Calculated properties

* Hf(HN(CH3)2)(N(CH3)2)2N adsorbed on Hf/N-terminated HfN(100): r2SCAN+rVV10//rev-vdW-DF2 (remark: the same calculation in rev-vdW-DF2 missed its lab check) E_f (vs. Hf(s), CH₄(g), NH₃(g), H₂(g)) 0.45 eV
* one H2 molecule on free-standing monolayer h-BN with a 13-atom hole (the three rings about one B) whose 9 rim atoms each carry one H: r2SCAN+rVV10 (remark: r2SCAN+rVV10 missed its lab check on the few such cases measured) energy of the physisorbed state relative to the separated adsorbate and surface -0.074 eV
* wurtzite aluminum nitride (P6₃mc, No. 186), defect pair of Zn replacing Al and a N vacancy, μ_tot(q = -1) = 1 μB, μ_tot(q = -2) = 0 μB: DD-r2SCAN (remark: a lower electronic state was found; such values missed their lab check) relaxation energy in charge state -1, from the equilibrium geometry of charge state -2 0.84 eV, S (q = -1, from the q = -2 geometry) 17, effective harmonic phonon energy of the q = -1 potential energy curve in the -1/-2 configuration coordinate diagram 42 meV, relaxation energy in charge state -2, from the equilibrium geometry of charge state -1 0.80 eV, S (q = -2, from the q = -1 geometry) 16, effective harmonic phonon energy of the q = -2 potential energy curve in the -1/-2 configuration coordinate diagram 43 meV
* amorphous InGaZnO_x (In/Ga/Zn molar ratio 2/1/3), Zn atom (bonded to 4 O; to 5 O without the defect; 2.99 Å from the defect) at an O vacancy holding one H (charge +1; as H on metal; the missing O was bonded to 2 In and 2 Zn; nearest metals Zn at 2.0 Å, In at 2.3 Å, In at 2.3 Å, Zn at 3.0 Å and Zn at 3.1 Å): HSE06 on r2SCAN geometries (remark: such values missed their lab check; a learned potential made the glass) ⁶⁷Zn C_Q -17.2 MHz
* low quartz (silicon dioxide), defect pair of C replacing O and an interstitial K atom, +1 charge state, S = 1, near-C1 symmetry: PBEsol on HSE06 geometries spin population summed over all C atoms 1.62 electrons, spin population summed over all K atoms 0.04 electrons, spin population summed over all O atoms 0.26 electrons, spin population summed over all Si atoms 0.09 electrons
* gaseous ReF4, name: rhenium tetrafluoride: G0W0@ωB97X-D3(BJ)//ωB97X-D3(BJ) (remark: not checked against measurements) ionization energy of occupied level 7, counted from the highest, degenerate levels grouped 16.0 eV, ionization energy of occupied level 8, counted from the highest, degenerate levels grouped 16.2 eV, ionization energy of occupied level 9, counted from the highest, degenerate levels grouped 17.4 eV, ionization energy of occupied level 10, counted from the highest, degenerate levels grouped 17.8 eV, ionization energy of occupied level 11, counted from the highest, degenerate levels grouped 18.1 eV, ionization energy of occupied level 12, counted from the highest, degenerate levels grouped 18.6 eV
* Si(100)-2×1 fully covered by Br-Si-Si-Br dimers, one impact of a neutral 35 eV Ar atom, normal incidence (polar angle 0°), impact parameter 0.1 Å to the highest atom (Br), 0.10 Å to Br 2.1 Å above the top and 0.70 Å to Si at the top, slab temperature 0 K, depths below the host's topmost atom, negative above: r2SCAN molecular dynamics (remark: one trajectory, not a mean) nearest-neighbor distance dNN of the projectile at 1 fs 3.88 Å, nearest-neighbor distance dNN of the projectile at 6 fs 3.23 Å, nearest-neighbor distance dNN of the projectile at 11 fs 2.58 Å, nearest-neighbor distance dNN of the projectile at 16.2 fs 1.95 Å, nearest-neighbor distance dNN of the projectile at 23.7 fs 1.46 Å, nearest-neighbor distance dNN of the projectile at 26.3 fs 1.59 Å
* clean Ir(111) single-crystal surface, ordered monolayer of the amine C18H39N (R-NH2 → RNH2*, R = octadecyl), molecular coverage 3.93 nm⁻², 1 per periodic cell: optB88-vdW on rev-vdW-DF2 geometries (remark: not checked against measurements; noisy by about 0.05 eV) substrate work function before coating 5.77 eV
* wet chemical oxidation of the Ge-Si bond in SiGe (cluster model GeH₂F-SiH₃) by HO₂⁻ in water, 3 additional explicit water molecules, 1 M etchant, stepwise oxidation: PBE0-D3(BJ)/SMD//B3LYP-D4 (remark: this method missed its lab check; counts from a minimum that may not be reached; ωB97M-V's barriers for Ge and SiGe are far above those from measured etch rates) activation free energy at 25 °C (largest rise from the reactants or any earlier minimum, on or off the pathway) 45.0 kJ mol⁻¹, log10 of the pseudo-first-order Eyring rate constant per bond in s⁻¹ at 25 °C and 1 mol/L etchant 4.9
* ordered Hf₀.₅Zr₀.₅O₂ (Pc, No. 7), defect pair of F replacing O and F replacing O, polar orthorhombic phase, Hf and Zr in alternate (001) planes, charge -1, spin 1/2, on the O site with 1 Hf and 2 Zr at a mean 2.11 Å and the O site with 1 Hf and 2 Zr at a mean 2.11 Å, about C1 symmetry, nucleus: O with 2 Hf at 2.12 to 2.23 Å and 2 Zr at 2.12 to 2.26 Å, 3.85 Å from the atom with the most spin: HSE (remark: this charge is never the stable one) integrated p spin density inside the atomic PAW sphere 0.014 electrons
* ScAl (Pm-3m), Mg on Sc's site: RPBE on r2SCAN geometries (remark: not checked against measurements) dissolution energy of Mg with elemental bulk Mg and Sc as reference states 0.81 eV
* non-crystalline Ga-Zn oxide of metal composition Ga:Zn = 2:1, Zn atom (bonded to 5 O; 3.23 Å from the defect) at interstitial H (charge -1; as H on metal; nearest metals Ga at 1.6 Å, Zn at 2.5 Å, Zn at 3.0 Å, Zn at 3.1 Å and Zn at 3.2 Å): r²SCAN (remark: not checked against measurements; a learned potential made the glass; usually not the lowest form at this charge; without the cell's charged background, about 0.2 eV higher per unit of positive charge; with the core hole its sign may differ) initial-state Zn 1s core-level binding energy shift relative to the Zn average in the defect-free film -0.09 eV, change in the atom's initial-state Zn 1s binding energy on introducing the defect 0.04 eV
* junction of amorphous HfO₂ and amorphous SiO₂ between TiN(001) slabs with its oxygen content raised by 1.7 atoms per square nanometer, Si atom (bonded to 3 O at 1.64 to 1.65 Å and 1 N at 1.67 Å; bonded to the added N; 3.6 Å into the amorphous SiO2 from the electrode's outer plane) at N on O's site (2.1 Å into the amorphous SiO2 from the electrode's outer plane) in a stack: r2SCAN ΔSCF (remark: atoms' shifts narrowly missed their lab check; one small model of the interface; the stack has a lower, rebuilt form; the shift's zero is unsure by a few tenths of an eV; the frozen core made Si's shifts 12% too large in test molecules) Si 2p XPS peak shift toward higher binding energy relative to the mean line of defect-free a-SiO₂ at 3–5.5 Å from the metal -1.42 eV
* the reaction ScBr3* → ScBr2* + Br* on Al/Sc-terminated Al3Sc(111) precovered with 3.4 CH3CH(CH2)CH3 per nm², 1.16 nm² cell: harmonic transition-state theory on optB88-vdW//rev-vdW-DF2 (remark: the same calculation in rev-vdW-DF2 missed its lab check on clean surfaces' barriers; the layer rearranges into a higher form than its reference, and a lower one may exist; the barrier may be too high, as the path starts above the reactants' lowest state; the saddle has no imaginary mode on a rigid slab; may be too fast, as any rise to the separated fragments isn't counted) log10 of the forward rate constant in s⁻¹ at 200 °C 5.9, log10 of the forward rate constant in s⁻¹ at 300 °C 7.1, log10 of the forward rate constant in s⁻¹ at 400 °C 7.8
* bare Si0.5Ge0.5(100), with buckled dimers (p(2×2)), C atom (in C4H10AlO; bonded to 3 H and C; one of 2 alike) of reacted AlMe2(OiPr) (split into C4H10AlO (on Ge and Si) and CH3 (on Si)), coverage 0.82 per nm²: r2SCAN on r2SCAN+rVV10 geometries (remark: one random arrangement of the alloy; other products may be lower) ground-state QTAIM charge of C -0.01 e, Bader charge on C in the core-hole state, including the charge of the hole -1.13 e, gain in QTAIM electron population of the adsorbate due to the core hole (exaggerates the charge transfer) 0.18, range (max − min) of C 1s shifts over like atoms in the initial-state approximation 0.31 eV
* hydroxylated anatase TiO2(001), with 4.7 terminal OH per nm², O atom (bonded to Mo) of intact adsorbed MoO2Cl2, coverage 0.78 per nm²: HSE06 ΔSCF on r2SCAN+rVV10 geometries (remark: not checked against measurements; the real surface's full reconstruction is left out) ΔBE(O 1s) vs. O bonded to Mo in MoO₂Cl₂(g) -1.14 eV
* unsupported 8-cation-layer HfO₂ (112) slab cleaved from the tetragonal P42/nmc phase, 1 adsorbed NH₃ per face per 36 Å² surface unit cell, indices based on a 3.6 × 3.6 × 5.2 Å unit cell: r2SCAN+rVV10 (remark: not checked against measurements; it may have no barrier to the lower form; only metastable) relative energy (vs. this slab's lowest-energy structure found) 24 meV per cation
* Rh(111) surface carrying 1.3 adsorbed iodine atoms per nm², with no termination before adsorption, surface unit cell of 0.75 nm²: RPBE//r2SCAN+rVV10 (remark: its electronic state is in doubt; r2SCAN+rVV10 missed its lab check on level shifts; r2SCAN+rVV10's magnetism here may be an artefact) electron work function 4.59 eV, ΔΦ relative to the unmodified surface -0.40 eV
* amorphous Ga-Zn oxide (Ga:Zn = 1:2), O atom (bonded to 1 Ga and 3 Zn; 3.93 Å from the defect) at interstitial H (charge -1; as a hydroxyl; nearest metals Zn at 2.4 Å, Zn at 2.5 Å, Ga at 2.6 Å, Zn at 2.7 Å and Ga at 3.2 Å): LAK on r2SCAN geometries (remark: such values missed their lab check; a learned potential made the glass; the structure isn't a minimum in HSE06; metals trap two of the electrons, and in HSE06 such forms are almost never as stable as charge +1; includes a lasting rearrangement of the glass) ¹⁷O C_Q -2.77 MHz
* NF₃ on defective single-layer MoS₂ (unsupported), with 1 in 16 S sites of the top S layer vacant, coverage 0.72 per nm², reacted: split into NF2 (unbound) and F (on Mo), 1 F-N bond opened: r2SCAN+rVV10 (remark: not checked against measurements; other products may be lower) reactive chemisorption energy, gas-phase reference (negative = exothermic) -2.09 eV
* oxidative attack of HO₂⁻ on the Si–Si bond of the Si(SiH₃)(OH)₂–SiH₃ cluster model of Si in water, oxidation via a stepwise pathway, no additional explicit solvent water, etchant at 1 M: ωB97M-V/SMD//B3LYP-D4 (remark: this method missed its lab check; with so few waters the separated reactants lie too high, so the etchant seems too reactive) electronic energy of the reactant complex relative to the isolated reactants -73.4 kJ mol⁻¹, relative electronic energy of TS1 (Si–O formation and H transfer, separated reactants set to zero) -55.0 kJ mol⁻¹, E_elec rel. to isolated reactants (INT, adduct) -84.4 kJ mol⁻¹, electronic energy of the second transition state relative to the separated reactants (Si-O forms, Si-Si breaks and O-O breaks) -63.7 kJ/mol, electronic energy of the product complex relative to the isolated reactants -625.7 kJ mol⁻¹
* Hf monomer on bare MgO(100): rev-vdW-DF2 (remark: the same calculation in r2SCAN+rVV10 missed its lab check on metal adatoms) energy of adsorption from the free atom (negative for stable adsorption) -1.918 eV
* isolated Fe atom adsorbed at the B-type ledge of Pd(111) (triangular microfacet geometry): RPBE (remark: the same calculation in r2SCAN+rVV10 missed its lab check on metal adatoms; the adatom is metastable, as it's lower once it enters or rearranges the surface; the slab's magnetism may be an artefact) E_ads(step foot) relative to the gas-phase atom (negative = exothermic) -4.179 eV
* freestanding (001)-oriented ZrO₂ thin film 6 cation layers thick, cut from the ferroelectric orthorhombic Pca2_1 phase, polar direction c, 1×2 lateral cell, positive face capped with 2 OH⁻ and negative face with 2 H⁺, 2 In atoms on the Zr sublattice and 1 vacant O site per 53 Å² cell, dopants confined to the outermost cation layer of the negative-polarity face: r2SCAN+rVV10 (remark: this method missed its lab check; includes a rearrangement of a face with the dopants in the middle) segregation energy of In from the film's middle, negative if favorable -0.394 eV per In